Task: estimate the DD-r²SCAN + one-dimensional multiphonon theory with HSE06 coupling result for magnesium substituting for silicon in beta-silicon nitride (P63/m, no. 176) (overall spin moment 1 μB when the defect charge is -1, 0 μB when it is -2) (remark: from an extrapolated curve; near or past the s-wave limit, so it only shows fast capture; such values missed their lab check badly, and real capture can be far faster).
Answer: direct MPE hole capture cross section at 300 K (initial charge -2) 1.3e-15 cm²

Task: estimate the DD-r²SCAN + one-dimensional multiphonon theory with HSE06 coupling result for C on O's site in beta-Ga2O3 (C2/m) (on the O site with 3 Ga neighbours at a mean 1.87 Å, net spin 1 μB at charge +5 and 0 μB at charge +4) (remark: it has rearranged away from the named sites; the same atoms are lower as another defect; an unsure charge correction; one vibration describes it poorly; other routes probably dominate; depends on where the coupling is taken; such values missed their lab check badly, and real capture can be far faster).
Answer: electron capture cross section by direct multiphonon emission at 300 K for the defect in charge state +5 3.7e-23 cm²

Task: estimate the HISS + one-dimensional multiphonon theory with HSE06 coupling result for the vacancy-titanium pair (V_{C}–Ti_{Si}) in 4H-silicon carbide (on a hexagonal C lattice site and a quasi-cubic Si lattice site, total spin moment 0 μB in the +2 charge state and 1 μB in the +1 charge state) (remark: such values missed their lab check badly, and real capture can be far faster).
Answer: direct MPE hole capture cross section at 300 K (initial charge +1) 7e-22 cm²

Q: What does r²SCAN + one-dimensional multiphonon theory with HSE06 coupling give for a vacancy of Si in HfSiO4 (I41/amd) (net spin 1 μB at charge -1 and 2 μB at charge -2, in a metastable form at charge -2) (remark: one charge is never the lowest (negative U); a lower electronic state was found; the repulsion is overstated; such values missed their lab check badly, and real capture can be far faster)?
A: The electron capture cross section by direct multiphonon emission at 300 K for the defect in charge state -1 is 3.9e-19 cm².

Q: What does r²SCAN + one-dimensional multiphonon theory with HSE06 coupling give for the vacancy-sulfur pair (V_{O}–S_{O}) in quartz (silicon dioxide) (P3221, no. 154) (overall spin moment 0 μB when the defect charge is 0, 1 μB when it is -1) (remark: the same atoms are lower as another defect; from an extrapolated curve; other routes probably dominate; such values missed their lab check badly, and real capture can be far faster)?
A: The electron capture cross section by direct multiphonon emission at 300 K for the defect in charge state 0 is 2.5e-23 cm².

Task: estimate the HSE06 + one-dimensional multiphonon theory result for a substitutional manganese impurity in diamond-cubic germanium (Fd-3m, no. 227) (overall spin moment 4 μB when the defect charge is -1, 5 μB when it is -2) (remark: other routes probably dominate; such values missed their lab check badly, and real capture can be far faster).
Answer: electron capture cross section by direct multiphonon emission at 300 K for the defect in charge state -1 1e-23 cm², electron capture cross section by direct multiphonon emission at 450 K for the defect in charge state -1 5.3e-22 cm², direct multiphonon electron capture coefficient at 300 K for the defect in charge state -1 2.6e-16 cm³/s and activation energy of the electron capture cross-section near 300 K, charge state -1 0.28 eV

Task: estimate the r²SCAN + one-dimensional multiphonon theory with HSE06 coupling result for mercury substituting for hafnium in monoclinic hafnia (overall spin moment 1 μB when the defect charge is +1, 0 μB when it is 0) (remark: the host also self-traps holes; such values missed their lab check badly, and real capture can be far faster).
Answer: direct MPE hole capture cross section at 300 K (initial charge 0) 2.3e-15 cm²

Task: estimate the DD-r²SCAN + one-dimensional multiphonon theory with HSE06 coupling result for selenium substituting for oxygen in InGaZnO4 (IGZO) (P2/m, no. 10) (cation-ordered structure, O site coordinated by 1 Ga + 3 In, average distance 2.15 Å, total magnetic moment 1 μB for q = +3 and 0 μB for q = +2, metastable configuration for q = +2) (remark: it has rearranged away from the named sites; one charge is never the lowest (negative U); an unsure charge correction; one vibration describes it poorly; the repulsion is overstated; depends on where the coupling is taken; such values missed their lab check badly, and real capture can be far faster).
Answer: direct MPE hole capture cross section at 300 K (initial charge +2) 6.8e-23 cm²

Q: What does r²SCAN + one-dimensional multiphonon theory with HSE06 coupling give for the vacancy-tin pair (V_{N}–Sn_{Ga}) in wurtzite gallium(III) nitride (P63mc, no. 186) (overall spin moment 1 μB when the defect charge is +1, 0 μB when it is 0) (remark: such values missed their lab check badly, and real capture can be far faster)?
A: The electron capture cross section by direct multiphonon emission at 300 K for the defect in charge state +1 is 7.1e-15 cm².

Task: estimate the HISS + one-dimensional multiphonon theory with HSE06 coupling result for nickel substituting for indium in bixbyite indium(III) oxide (In site with O coordination number 6 and average bond distance 2.18 Å, supercell moment 1 μB for charge 0, 2 μB for charge -1) (remark: such values missed their lab check badly, and real capture can be far faster).
Answer: electron capture cross section by direct multiphonon emission at 300 K for the defect in charge state 0 1.8e-16 cm²

Task: estimate the HSE06 + one-dimensional multiphonon theory result for cobalt substituting for zirconium in monoclinic zirconium dioxide (overall spin moment 4 μB when the defect charge is -1, 3 μB when it is -2) (remark: the host also self-traps holes; from an extrapolated curve; other routes probably dominate; depends on where the coupling is taken; such values missed their lab check badly, and real capture can be far faster).
Answer: direct MPE hole capture cross section at 300 K (initial charge -2) 1e-16 cm², direct MPE hole capture cross section at 150 K (initial charge -2) 6e-17 cm², direct MPE hole capture cross section at 450 K (initial charge -2) 2.6e-16 cm², hole capture coefficient C_p at 300 K by direct multiphonon capture, initial charge state -2 6.7e-10 cm³/s and thermal activation energy of σ_p near 300 K, hole capture by the defect in charge state -2 0.05 eV

Task: estimate the DD-r²SCAN + one-dimensional multiphonon theory with HSE06 coupling result for cobalt substituting for silicon in zinc-blende Si0.5Ge0.5 (F-43m, no. 216) (alloy with ordered site occupancy, spin-only moment 2 μ_B at charge state -1, 3 μ_B at charge state -2) (remark: other routes probably dominate; such values missed their lab check badly, and real capture can be far faster).
Answer: electron capture cross section by direct multiphonon emission at 300 K for the defect in charge state -1 4.2e-22 cm²

Task: estimate the HISS + one-dimensional multiphonon theory with HSE06 coupling result for silver substituting for zinc in wurtzite zinc(II) oxide (P63mc, no. 186) (overall spin moment 1 μB when the defect charge is 0, 0 μB when it is -1) (remark: depends on where the coupling is taken; such values missed their lab check badly, and real capture can be far faster).
Answer: electron capture cross section by direct multiphonon emission at 300 K for the defect in charge state 0 9.5e-19 cm²

Q: What does HISS + one-dimensional multiphonon theory with HSE06 coupling give for the vacancy-tellurium pair (V_{Si}–Te_{Si}) in silicon-I (overall spin moment 1 μB when the defect charge is -1, 0 μB when it is -2) (remark: it has rearranged away from the named sites; one vibration describes it poorly; the carrier changes its orbital on the way; depends on where the coupling is taken; such values missed their lab check badly, and real capture can be far faster)?
A: The electron capture cross section by direct multiphonon emission at 300 K for the defect in charge state -1 is 4e-20 cm².

Q: What does HSE06 + one-dimensional multiphonon theory give for nickel substituting for aluminum in w-aluminum nitride (overall spin moment 2 μB when the defect charge is +1, 3 μB when it is 0) (remark: near or past the s-wave limit, so it only shows fast capture; depends on where the coupling is taken; such values missed their lab check badly, and real capture can be far faster)?
A: The direct MPE hole capture cross section at 300 K (initial charge 0) is 1.3e-14 cm², the direct MPE hole capture cross section at 150 K (initial charge 0) is 1.9e-14 cm², the direct MPE hole capture cross section at 450 K (initial charge 0) is 1.1e-14 cm², the hole capture coefficient C_p at 300 K by direct multiphonon capture, initial charge state 0 is 1.2e-07 cm³/s and the thermal activation energy of σ_p near 300 K, hole capture by the defect in charge state 0 is -0.01 eV.